Computed values

compound & symmetry & functional & result \\
\hline
Ti$_4$Mo$_2$Al$_3$C$_3$ & No. 15 & DFT (r2SCAN) & carbon 2p occupation number per atom 3.2; E$_F$-referenced center of mass of the occupied C 2p partial DOS -4.33 eV \\
Rb$_2$LiPuCl$_6$ & No. 225 & r2SCAN+rVV10 & computed bandgap 1.14 eV \\